[r2SCAN+rVV10] Cl-passivated Ge(111), one Cl per top Ge, with 0.8 nm⁻² O added by adsorption, reaction 1/2 O2(g) → O(surface), cell area 1.25 nm² (remark: this method missed its lab check on metals; a rebuilt layer, which a real surface needn't reach): mean reaction energy (from zero up to this coverage) = -1.58 eV
[r2SCAN+rVV10] 4H-SiC(0001):H (1 ML H on the top Si layer) after substitution of 1.0 H nm⁻² by I, reaction H(surface) + 1/2 I2(g) → I(surface) + 1/2 H2(g), cell area 0.98 nm² (remark: this method missed its lab check on metals; on the hexagonally stacked one of this polytype's two terraces): mean reaction energy (from zero up to this coverage) = -0.89 eV
[RPBE//r2SCAN+rVV10] Ta(110) surface carrying 9.8 adsorbed oxygen atoms per nm², with no termination before adsorption, reaction O(g) → O(surface), cell area 0.92 nm² (remark: r2SCAN+rVV10 missed its lab check): mean reaction energy (from zero up to this coverage) = -7.28 eV
[RPBE//r2SCAN+rVV10] (111) surface of CoSi2, terminated by a Si-Co-Si trilayer and initially bare, after adsorbing 12.8 N per square nanometre, reaction 1/2 N2(g) → N(surface), cell area 1.10 nm² (remark: not checked against measurements; a rebuilt layer, which a real surface needn't reach): mean reaction energy (from zero up to this coverage) = -0.78 eV, mean reaction energy (from 8.2 per nm² up to this coverage) = -1.30 eV
[HSE06//r2SCAN+rVV10] GaN(0001), with OH on three in four of the top Ga atoms and H2O on the rest, after adsorbing 1.9 HCl per nm², reaction HCl(g) → HCl(surface, split or whole), 1.05 nm² cell (remark: not checked against measurements; a rebuilt layer, which a real surface needn't reach; the polar slab has an unscreened field; the starting surface has a lower form): mean reaction energy (from zero up to this coverage) = -1.80 eV, mean reaction energy (from 1.0 per nm² up to this coverage) = -2.21 eV
[rev-vdW-DF2//r2SCAN+rVV10] I adsorbed on clean InP(110), coverage 12.2 nm⁻², reaction I(g) → I(surface), cell area 1.47 nm² (remark: r2SCAN+rVV10 missed its lab check on metals; a lower structure may exist; a rebuilt layer, which a real surface needn't reach): mean reaction energy (from zero up to this coverage) = -2.03 eV
[r2SCAN+rVV10] fluorinated (001) surface of monoclinic HfO2, with 7.6 bridging F per nm², after adsorbing 7.6 HF per nm², reaction HF(g) → HF(surface, split or whole), cell area 1.05 nm² (remark: not checked against measurements; a rebuilt layer, which a real surface needn't reach; the starting surface has a lower form): mean reaction energy (from zero up to this coverage) = -1.53 eV, mean reaction energy (from 5.7 per nm² up to this coverage) = -1.32 eV
[RPBE//r2SCAN+rVV10] Rh(111) surface carrying 5.4 adsorbed iodine atoms per nm², with no termination before adsorption, reaction 1/2 I2(g) → I(surface), cell area 0.75 nm² (remark: r2SCAN+rVV10 missed its lab check; r2SCAN+rVV10's magnetism here may be an artefact): mean reaction energy (from zero up to this coverage) = -1.46 eV, mean reaction energy (from 4.0 per nm² up to this coverage) = -1.23 eV